sphalerite-type ZnO with Na and Y occupying 16.7% and 16.7% of the cation sublattice, respectively, fully relaxed, single Zn32Na8Y8O48 SQS by r2SCAN+rVV10 => volume per cation site 25.96 Å^3